First-principles data

r²SCAN gives Sc₄Hf₂Zr intermetallic [Immm, orthorhombic] a field gradient Vzz (Hf) of -15.2 ×10²¹ V/m², a field gradient's asymmetry (Hf) of 0.41, a quadrupole coupling size (Hf) of 1238 MHz, a highest NQR line (Hf) of 261 MHz, a field gradient Vzz (Zr) of -5.89 ×10²¹ V/m² and a field gradient's asymmetry (Zr) of 0.92.
r2SCAN+rVV10 gives FrSeO₂Cl [P2₁/m, monoclinic] a hole mass (along a) of 0.41 m_e, a hole mass (normal to the ab plane) of 13 m_e and a hole mass (along b) of 18 m_e.
r²SCAN predicts that Hf₃Pd₃Al₂ intermetallic [P6₃/mcm, hexagonal] has a formation energy of -0.7 eV/atom.
HSE06 gives Sr₄BiPO [I4mm, tetragonal] a theoretical least direct gap of 1.71 eV, a theoretical band gap with spin-orbit coupling of 1.21 eV and a theoretical least direct gap with spin-orbit coupling of 1.24 eV.
r²SCAN gives RaCl₂·2H₂O [P2₁/c, monoclinic] an energy above hull of 0.0 meV/atom, a cohesive energy of 3.79 eV/atom, a density of 4.00 g/cm³ and a formation energy with spin-orbit coupling of -1.667 eV/atom. Experimentally, RaCl2(H2O)2 (phase not stated) has a formation enthalpy of -1464 kJ/mol (298 K).
r²SCAN predicts that Ni2AuGa2 [P4/mbm] has a states at Fermi level with spin-orbit coupling of 0.40 per eV per atom.
r²SCAN gives FeNiPt₂ intermetallic [I4/mmm, tetragonal] a width of hyperbolic range of 0.00 eV and a mean interband ε2 from 800 to 2500 nm of 31.
r²SCAN gives Rh₂Pt₆Cu intermetallic [C2/m, monoclinic] an electrons per atom (filled shells, Rh 4d) of 8.2, a band centre from the Fermi level (filled shells, Rh 4d) of -2.72 eV, an electrons per atom (filled shells, Pt 5d) of 8.9, a band centre from the Fermi level (filled shells, Pt 5d) of -3.54 eV, an electrons per atom (filled shells, Cu 3d) of 9.7 and a band centre from the Fermi level (filled shells, Cu 3d) of -2.41 eV.
HSE06 predicts that C₆H₁₆Cl₄N₂Pb [P2₁/c, monoclinic] has a theoretical band gap of 3.9 eV.
r²SCAN gives Sr₂Au₅Sn₂ intermetallic [C2/m, monoclinic] a mean Bader basin volume (Sr) of 19.5 Å³, a mean Bader basin volume (Au) of 28.9 Å³ and a mean Bader basin volume (Sn) of 22.6 Å³.
r2SCAN+U gives Co₂Fe₃W(PO₄)₆ [R3, rhombohedral] an electrons per atom (filled shells, Co 3d) of 7.1, a band centre from the valence band top (filled shells, Co 3d) of -3.40 eV, an electrons per atom (filled shells, Fe 3d) of 5.6, a band centre from the valence band top (filled shells, Fe 3d) of -6.50 eV, an electrons per atom (filled shells, W 5d) of 3.3 and a band centre from the valence band top (filled shells, W 5d) of -5.21 eV.
r²SCAN gives Ca2Pd4GeSb3 [P-4m2] an interband ε2 (3 eV) of 6.5 and an interband ε2 (5 eV) of 6.7.
r²SCAN predicts that Cu2CrTi3S8 [R-3m] has a bulk modulus of 97 GPa.
r²SCAN predicts that BaSr2TiO5 [Immm] has a volume of 15 Å³/atom.
r²SCAN predicts that FrPt(SO4)2 [P-1] has a sizes of spin moments (with spin-orbit coupling, Pt) of 0.31 μB.
r2SCAN+rVV10 shifted to the HSE06 gap predicts that UTa2OS6Cl6 [P-1] has an onset of direct absorption at 1 per μm of 2.99 eV, a theoretical onset above band gap of 0.13 eV, an onset of direct absorption at 10 per μm of 4.82 eV, a direct absorption at 589 nm of 0.00 per μm and an efficiency of an ideal solar cell 0.5 μm thick by direct absorption of 2.8 %.
r2SCAN shifted to the HSE06 gap predicts that cesium gold hydride (Cs₂AuH₅) [I4mm, tetragonal] has a refractive index at 589 nm (across c) of 1.81 and a refractive index at 589 nm (along c) of 2.04.
r2SCAN+U shifted to the HSE06 gap gives BiCrGeO₆ [P4₂nm, tetragonal] a theoretical onset above band gap of 0.90 eV, an onset of direct absorption at 10 per μm of 3.40 eV, a direct absorption at 589 nm of 0.14 per μm and an efficiency of an ideal solar cell 0.5 μm thick by direct absorption of 8.9 %.
r²SCAN gives yttrium platinum silicide (Y₂PtSi₃) [Fmmm, orthorhombic] a resistivity times mean free path along worst axis of 27.0 ×10⁻¹⁶ Ω m².
r²SCAN predicts that Sc₅Pd₂ intermetallic [Cccm, orthorhombic] has an electrons per atom (filled shells, Sc 3d) of 1.8, a band centre from the Fermi level (filled shells, Sc 3d) of -1.39 eV, an electrons per atom (filled shells, Pd 4d) of 9.2 and a band centre from the Fermi level (filled shells, Pd 4d) of -3.73 eV.
r2SCAN shifted to the HSE06 gap predicts that Pb₂GdSbO₆ [C2/m, monoclinic] has a refractive index at long wavelengths of 2.26, an electronic permittivity of 5.11, a refractive index at 589 nm of 2.34, a birefringence at long wavelengths of 0.012, a birefringence at 589 nm of 0.017 and a Abbe number of 21.
r2SCAN shifted to the HSE06 gap predicts that samarium bismuth titanium oxide (Sm₂Bi₂Ti₃O₁₂) [I4/mmm, tetragonal] has a refractive index at 589 nm (across c) of 2.36 and a refractive index at 589 nm (along c) of 2.33.
r2SCAN+U+rVV10 gives MoHC₂O₃Cl₆ [P-1, triclinic] a theoretical band gap of 2.7 eV.
r²SCAN predicts that Ca₂Ru₂Si₂C [C2/m, monoclinic] has a permittivity at 633 nm (ε1) of 5.5 and a permittivity at 633 nm (ε2) of 13.